Computed values

At the r2SCAN+U shifted to the HSE06 gap level, FrNiFeF<sub>6</sub> (space group Imma) shows a refractive index n along [100] at λ = 589 nm of 1.60, a refractive index along the b axis at 589 nm of 1.57 and an index of refraction along c at a wavelength of 589 nm of 1.61.
At the r2SCAN+rVV10 shifted to the HSE06 gap level, Cs<sub>4</sub>Os<sub>2</sub>OCl<sub>10</sub> (space group Pbca) shows a refractive index n along [100] at λ = 589 nm of 3.38, a refractive index along the b axis at 589 nm of 4.03 and an index of refraction along c at a wavelength of 589 nm of 2.74.
At the r2SCAN+rVV10 shifted to the HSE06 gap level, KNaTcBr<sub>6</sub> (space group P-31c) shows a refractive index at 589 nm (E ⊥ c) of 2.07 and an index of refraction along c at a wavelength of 589 nm of 2.08.
According to r2SCAN+rVV10 shifted to the HSE06 gap, Mo<sub>3</sub>S<sub>7</sub>Cl<sub>4</sub> (space group P2<sub>1</sub>/c) has a 589 nm index of refraction with vibration direction nearly normal to (001) of 2.48, a refractive index along the b axis at 589 nm of 2.72 and a refractive index at 589 nm for light polarized at 8° to a of 2.78.